DFT results

When Ta2TiO6 in C2/m (C2/m site ordering, fraction of unlike pairs = 33%) is calculated with DFT-r2SCAN, the formation energy is -3.06 eV/atom. We ran r²SCAN+rVV10 on TiMo2 in P63/mmc and found that its density of states within about 0.4 eV of the Fermi level is 0.686 states/eV per atom. When Au2C2N2TeSe in P3m1 is calculated with MACE-MPA-0 (machine-learned potential), the volume is 27.1 Å³/atom. When C6Br6 in P21/c (-1.5% biaxial strain in the (100) plane) is calculated with r²SCAN50, the calculated band gap is 6.22 eV. When Mg2AgAlSe4 in I-42m is calculated with MACE-MPA-0+D3(BJ) (machine-learned potential), the shear modulus (Hill average) is 15.82 GPa, the Young's modulus (Hill average) is 43.19 GPa, the elastic constant C11 is 67.92 GPa, the elastic constant C12 is 48.06 GPa, the elastic constant C13 is 46.75 GPa and the elastic constant C33 is 63.29 GPa. When BaSrTiRuO6 in F-43m (+3% uniaxial strain along [111]) is calculated with DFT-HSE06, the calculated band gap is 0.00 eV. We ran BEEF-vdW on GaAlPAs in P3m1 (+1.5% equibiaxial strain in (0001)) and found that its hole mass (harmonic mean over directions) is 0.173 m_e, its energy relative to the unstrained cell is 4.997 meV/atom and its mean in-plane stress, positive in tension is 2.417 GPa. When MoRu6Co in Cmm2 is calculated with DFT (LDA), the density of states within about 0.2 eV of the Fermi level is 0.980 states/eV per atom. When LaRhH6 in R-3m is calculated with MACE-MPA-0 (machine-learned potential), the volume is 9.4 Å³/atom. When InAlSe3 in Cmc21 is calculated with vdW-DF-cx (remark: doubtful: it includes the strain energy of another functional's geometry), the formation energy is -0.71 eV/atom. When Mn2NiZnC in P4/mmm is calculated with DFT-PBEsol, the orbital moment of the most magnetic element is 0.057 μB, the Poisson's ratio (Hill average) is 0.379, the longitudinal speed of sound in a polycrystal is 6.107 km/s, the transverse speed of sound in a polycrystal is 2.695 km/s and the elastic Debye temperature is 410.3 K. We ran PET-OMat-S (machine-learned potential) on Ba2Ga7Sn in P-4m2 and found that its bulk modulus is 42 GPa.